1. nitrogen on oxygen's site in a stack of monoclinic HfO2(010) sandwiched between TiN(001) electrodes with 7.5 more oxygen atoms per nm², site coordinated to 1 Hf and 1 Ti, 1.5 Å from the electrode's surface plane at interface 1, 9.4×10¹³ cm⁻²: LAK (remark: one site in one model; includes a wider rearrangement of the stack; not checked against measurements) defect formation energy at the electrode Fermi level, referenced to N2 and O2 molecules 3.60 eV